Calculated properties

Crystal & Space group & Case & Method & Remark & Density of states within about 0.4 eV of the Fermi level [states/eV per atom] \\
\hline
TiSi & Cmmm, no. 65 & neutral hydrogen interstitial defect, 32 atoms per supercell & PW91 & - & 0.570 \\
SnGeSi & P3m1 & neutral Ge-on-Si antisite (next to 3 Ge and 1 Sn), 24-atom cell & LDA & doubtful & 0.067 \\
Al$_3$PdHf$_2$ & R$\bar{3}$m, no. 166 & cobalt replacing palladium, substitution level 1/4 & PBE & - & 0.794 \\
AlGa$_4$As$_2$Sb$_3$ & R3m, no. 160 & - & PBE & doubtful & 0.046 \\